Calculated properties

Within DD-RSH-CAM, Cu<sub>Si</sub> in Si is found to have a r<sub>min</sub>(Cu–Si), charge state q = -2 of 2.25 angstrom and a distance of the Cu atom from the lattice site, charge -2 of 0.02 angstrom.